Computed values

r²SCAN on HSE06 geometries gives the vacancy-H pair (Vac_Al–H_i) in theta-Al2O3 (charge 0, spin 1, on the Al site with 4 O at a mean 1.77 Å, about C1 symmetry, nucleus: O with 2 Al at 1.90 Å, with the most spin) a CQ(¹⁷O) of -14.9 MHz and a net spin within the atom's Voronoi cell of 0.870 electrons.

optB88-vdW//rev-vdW-DF2 predicts that the reaction BH3* → BH2* + H* on Mo(110) precovered with 2.3 (Cp) per nm² (1.75 nm² cell) (remark: the same calculation in rev-vdW-DF2 missed its lab check on clean surfaces' barriers; the barrier may be too high, as the path starts above the reactants' lowest state; the clean surface's cell may differ in width) has an ETS(covered) − ETS(clean), both relative to the gas phase of -0.09 eV.

PBEsol ΔSCF on HSE06 geometries predicts that a Si atom (bonded to 2 H at 1.48 to 1.50 Å, 1 O at 1.65 Å and 1 Ge at 2.38 Å; bonded to the added H; 0.3 Å into the amorphous SiO2 from the Si0.75Ge0.25/SiO2 interface at the channel's lower face) at interstitial H (charge -1; 1.3 Å into the amorphous SiO2 from the Si0.75Ge0.25/SiO2 interface at the channel's lower face) in a stack of HfO2/SiO2 dielectric stack on the (001) surface of Si0.75Ge0.25 constrained in plane to the Si lattice constant (remark: atoms' shifts narrowly missed their lab check; one small model of the interface; the alloy is an ordered stand-in; the frozen core made Si's shifts 12% too large in test molecules; includes this model's interface dipole) has a Si 2p XPS peak shift towards higher binding energy from the mean peak position inside defect-free Si0.75Ge0.25 of 0.65 eV, an initial-state contribution to the Si 2p core-level shift relative to the mean line position inside defect-free Si0.75Ge0.25 of -0.12 eV and a screening contribution to the Si 2p core-level shift, referenced to the average inside the Si0.75Ge0.25 without the defect of 0.77 eV.

DD-RSH-CAM predicts that substitutional Ti on the Al site in luzonite Ga0.75Al0.25As (atomically ordered alloy) (remark: this method missed its lab check on levels) has a ZPL position for hole capture by a center of charge -1 of 1.26 eV, a reorganisation energy λ for hole capture by a centre of charge -1 of 0.11 eV, an average phonon energy for hole capture in charge state -1 of 27 meV, a lower-bound Huang-Rhys factor for capture of a hole by the defect with charge -1 of 4.2, a classical hole capture barrier from the configuration coordinate diagram (initial charge -1) of 2.94 eV and a PL band maximum ħω_max for radiative capture of a VBM hole in charge state -1 of 1.15 eV.

RPBE on rescaled r²SCAN geometries gives the V_N–Cl complex in Nb2N (P-31m) (lowest-energy N site, Cl coordinated to 6 Nb) (remark: not checked against measurements; the lowest interstitial has a host atom off its site, which may take a high barrier to reach; in the undisturbed crystal it would dissolve less, bind to vacancies more strongly and perhaps move faster) an Eb of interstitial Cl to the vacancy (no ZPE, Eb > 0 for attraction) of 2.17 eV and a zero-point-corrected vacancy binding energy E_bind of interstitial Cl (ZPE from r2SCAN, positive when binding is favorable) of 2.17 eV.

DFT-r2SCAN gives H interstitial in 1:1:1 (In:Sn:Zn) amorphous In-Sn-Zn oxide (O–(1 In, 2 Sn) sites, mean value) (remark: a learned potential made the glass; not checked against measurements) an E − ⟨E⟩ over O sites at q = +1 of 0.13 eV.

PBE0-D3(BJ)//ωB97X-D3(BJ) predicts that the homogeneous gas-phase protolytic reaction between Pt(CH2CHCH2)2 and HI producing Pt(CH2CHCH2)I and CH3CHCH2 (remark: the same calculation in ωB97M-V missed its lab check on transition metals' reaction enthalpies) has a H(products) − H(reactants) at 298 K of -53.0 kJ/mol.

DD-r²SCAN predicts that the F-Mn pair (F_N–Mn_Ga) in wurtzite GaN (total spin moment of 4 μB in the +2 charge state and 5 μB in the +1 charge state) (remark: such values missed their lab check) has a reorganization energy in charge state +2, from the optimized geometry of charge state +1 of 0.67 eV, a Huang-Rhys parameter for charge state +2, from the relaxed geometry of charge state +1 of 14, an effective harmonic phonon energy of the q = +2 potential energy curve in the +2/+1 configuration coordinate diagram of 42 meV, a reorganization energy in charge state +1, from the optimized geometry of charge state +2 of 0.79 eV, a Huang-Rhys parameter for charge state +1, from the relaxed geometry of charge state +2 of 17 and an effective harmonic phonon energy of the q = +1 potential energy curve in the +2/+1 configuration coordinate diagram of 43 meV.

r²SCAN+rVV10 predicts that the reaction Si-H* + Si2Cl6 → Si-Si(SiCl3)Cl2* + HCl (ligand exchange on a hydrogen-ended surface; SiCl3 = trichlorosilyl) on Si(110) with a monolayer of hydrogen (one H bound to each top Si) (1.25 nm² supercell) has a TS bond length of the new H-Cl bond of 1.73 Å, a dTS(Si-Si) for the new bond of 2.66 Å, a TS bond length of the scissile Si-H bond of 1.81 Å, a TS bond length of the scissile Si-Cl bond of 2.60 Å and a lower bound on the imaginary barrier frequency ω‡ of 709 cm^-1.

DFT-HSE06 gives substitutional Ce on the Ge site in hexagonal GeO2 (remark: the carriers may be the host's own; a charge may not be stable; not checked against measurements) a highest thermodynamically stable charge state of 2 e.

DFT-r2SCAN gives an O atom (bonded to 2 Ga and 1 Zn; 2.16 Å from the defect) at interstitial H (charge +1; as a hydroxyl; nearest metals Ga at 2.4 Å, Ga at 2.5 Å, Ga at 2.9 Å, Ga at 3.1 Å and Zn at 3.3 Å) in amorphous Ga-Zn oxide (Ga:Zn = 5:1) (remark: not checked against measurements; a learned potential made the glass; without the cell's charged background, about 0.2 eV higher per unit of positive charge; with the core hole its sign may differ) an initial-state O 1s core-level binding energy shift relative to the O average in the defect-free film of 0.12 eV and an initial-state contribution to the O 1s binding energy shift, referenced to the same atom with no defect present of 0.34 eV.

DFT-r2SCAN gives interstitial W in MgAl2O4 spinel (Fd-3m) (remark: the guest may have taken a host atom's site) a Bader charge of the W atom in charge state +6 of 3.20 e and a Bader charge of the W atom in charge state +5 of 2.82 e.

DFT-HSE06 gives C on O's site next to Ti on Hf's site in HfO2 (Pca21) (charge -1, spin 1/2, on the O site with 3 Hf at a mean 2.10 Å, about C1 symmetry, nucleus: C with 1 Ti at 1.89 Å and 2 Hf at 2.24 to 2.25 Å, part of the defect and with the most spin) (remark: this charge is never the stable one; the electron may be partly the host's own) a principal ¹³C hyperfine coupling constant of smallest magnitude of -14.5 MHz, a middle principal component of the carbon-13 HFC tensor (ordered by magnitude) of -16.8 MHz, a largest-magnitude principal component of the carbon-13 HFC tensor of 142 MHz and a core spin-polarisation contribution to the ¹³C Fermi contact term of -63.6 MHz.

r²SCAN+rVV10 gives a neutral S atom on N's site in GaN(000-1) surface with hydrogen adatoms (θ(H) = 3/4, in-plane cell area 1.05 nm²) (remark: includes a rearrangement of the surface; its electronic state is in doubt; the polar slab has an unscreened field) a Bader charge of the S atom (in the top atomic layer (a covered site)) of -1.00 e.

DFT-r2SCAN predicts that the Cu-N pair (Cu_Zn–N_O) in zincite (ZnO) (charge -1, C3v symmetry, local vibrational mode: the highest of 2, 2-fold degenerate) (remark: its lab check passed, but had no case like this; may lie within the host's longitudinal optical band) has a harmonic ¹⁴N → ¹⁵N isotope shift for the defect N atom of -16.4 cm^-1.

optB88-vdW//rev-vdW-DF2 gives NiCl adsorbate on delta-Ni2Si(100) indexed with b < a < c, Ni termination, precovered with N(CH3)2 at 3.8 nm⁻² (surface cell area 1.05 nm²) (remark: the same calculation in rev-vdW-DF2 missed its lab check on clean surfaces; the layer rearranges into a higher form than its reference, and a lower one may exist) a formation energy relative to Ni(s), HCl(g) and H2(g) of -1.27 eV and a weakening of adsorption relative to the clean surface (positive if weaker) of 0.06 eV.